DFT results

According to DFT-r2SCAN, B12H12Li2 (Fm-3) has an average energy required to remove all H2 of 1.10 eV per molecule and a maximum mass loss as H2 of 7.77 %.

According to DFT-r2SCAN, H3LiMn (Pmmn) has an average energy required to remove all H2 of 0.75 eV per molecule and a maximum mass loss as H2 of 4.66 %.